{"formula": "Hf6PdSb2", "sg": "P-62m, No. 189", "xc": "r²SCAN", "mean Bader effective charge QB of Hf [e]": 1.00, "mean Bader effective charge QB of Pd [e]": -2.32, "mean Bader effective charge QB of Sb [e]": -1.84}